DFT results

compound & space group & case & method & remark & result \\
\hline
Ni2AsBi & P-6m2 & - & DFT (PBE) & - & DOS within ~0.2 eV of E$_{F}$ 0.673 states/eV per atom; average Fermi velocity 5.128 10⁵ m/s \\
Al6P5As & P3m1 & neutral Al vacancy (site 3 of 6), 48-atom cell & vdW-DF-C09 & doubtful: the moment doesn't fit the electron count, so bands are partly filled on this k-mesh & net spin magnetic moment per cell 1.201 μ_B; largest atomic spin magnetic moment 0.420 μ_B \\
Ga$_{3}$In$_{3}$LuMg & P-4m2, no. 115 & neutral magnesium on the gallium site (next to 2 Ga, 6 In, 2 Lu and 2 Mg), vs. pure elements, 32 atoms/cell & DFT (PBEsol) & doubtful & defect formation enthalpy ΔH$_{f}$ -0.1 eV \\
PtS$_{2}$Se$_{2}$Zr & Pm, no. 6 & ultrathin sheet, 1L & PBE0@PBE & doubtful & IP 6.1 eV \\
ordered Mg$_{0.5}$Zn$_{0.5}$O(11-20) surface & P3m1, no. 156 & film thickness 6.5 Å & DFT (PBE) & - & IP 5.5 eV \\
HfTiNb4Mn2P4 & Pm & - & r2SCAN+rVV10 & - & DOS within ~0.4 eV of E$_{F}$ 0.443 states/eV per atom; spin polarization P close to the Fermi level 4.08 %; largest atomic spin magnetic moment 2.677 μ_B \\
SbTeTh(100) surface & P4/nmm, no. 129 & film thickness 4.4 Å & DFT (r2SCAN) & - & mean NN distance 3.176 Å; film thickness (nucleus to nucleus) 3.506 Å; shortest interatomic contact 3.148 Å \\
SSeTi & P3m1, no. 156 & ultrathin sheet, 3-layer slab & DFT-LDA & doubtful & work function Φ 5.8 eV \\